[ωB97M-V/SMD//B3LYP-D4 with no outer waters] aqueous [SnCl₄(OH)₂]²⁻ ion, octahedral, singlet: smallest Sn–Cl Wiberg bond index (WBI) = 0.52, highest tin–chlorine Wiberg bond order = 0.56, WBO(Sn–OH) = 0.56